formula, space group, theory, La 5d orbital occupancy per atom, band center ε_5d − E_VBM of occupied La states [eV], La 4f orbital occupancy per atom, band center ε_4f − E_VBM of occupied La states [eV], P 3p orbital occupancy per atom, band center ε_3p − E_VBM of occupied P states [eV]
lithium lanthanum tetraphosphate (LiLaP4O12), #15, r²SCAN, 1.0, -3.03, 0.2, -1.78, 1.1, -5.26